First-principles data

| formula | system | method | remark | segregation energy E_seg (zero: solute substituting in bulk MoSi₂, negative: bound) [eV] |
|---|---|---|---|---|
| Zn_Mo substitutional defect at the (112) symmetric [11̄0]-tilt grain boundary in C11b MoSi₂ | replacing the most tightly squeezed molybdenum atom, one solute atom for every 0.82 nm² | r2SCAN | not checked against measurements; the solute relaxes over 1 Å off that site | -0.81 |